Calculated properties

Crystal; Space group; System; Functional; Surface energy [J/m²]
(101̄0) Pt₃Cu surface; No. 166; 3.9 Å thin film; MEAM (force field); 1.63
(101) Y₅PtZn₄ surface; No. 123; 13.8 Å thin film; PET-OMat-S (machine-learned potential); 1.05